Formula  Space group  Case  Theory  Remark  Energy of formation [eV]
rhombohedral AgCrTe2  R3m  neutral antisite Te on the Cr sublattice (TeCr), 28-atom supercell, referenced to the pure elements  PET-OMat-S (machine-learned potential)  -  1.34
trigonal TiPBr  P3m1  neutral antisite Ti on the P sublattice (TiP), 27-atom supercell, referenced to the pure elements  PET-OMat-S (machine-learned potential)  doubtful: it includes the strain energy of another functional's geometry  1.23
trigonal Se  P3121  neutral single vacancy (VSe), 27-atom supercell, referenced to the pure elements  PBE+D3(BJ)  -  1.30
orthorhombic HfNbC2  Pmmn  neutral Hf monovacancy (VHf), 32-atom supercell, referenced to the pure elements  DFT (LDA)  doubtful: it includes the strain energy of another functional's geometry  7.74
tetragonal NaLiAsPN4  I-4  neutral O in an interstitial position (O_i), 32-atom supercell, referenced to the pure elements  r2SCAN+D4  -  0.92
monoclinic ordered TiGe0.5Si1.5  C2  neutral Si monovacancy (VSi) (next to 5 Si and 5 Ti), 36-atom supercell, referenced to the pure elements  DFT-PBE  -  2.38
In2NP  R3m  neutral P vacancy, 28-atom cell, from the pure elements  DFT (LDA)  doubtful: it includes the strain energy of another functional's geometry  0.60
CuSn3O4  Pmm2  neutral Sn vacancy (site 2 of 2), 32-atom cell, from the pure elements  MACE-MPA-0 (machine-learned potential)  doubtful: it includes the strain energy of another functional's geometry  2.08
trigonal Ga6P5As  P3m1  neutral Ga monovacancy (VGa) (site 6 of 6), 36-atom supercell, referenced to the pure elements  DFT-PBE  doubtful: it includes the strain energy of another functional's geometry  2.50
cubic Laves phase CaRh2  -  neutral Rh monovacancy (VRh), 24-atom cell, Ca-rich growth conditions  SevenNet-l3i5 (machine-learned potential)  -  0.85
triclinic ordered InSe0.5S0.5  P1  neutral Se monovacancy (VSe) (site 2 of 4), 32-atom supercell, referenced to the pure elements  SevenNet-l3i5 (machine-learned potential)  doubtful: it includes the strain energy of another functional's geometry  1.65
triclinic Na4SnO4  P-1  neutral Sn monovacancy (VSn), 36-atom supercell, referenced to the pure elements  MACE-MPA-0 (machine-learned potential)  -  9.90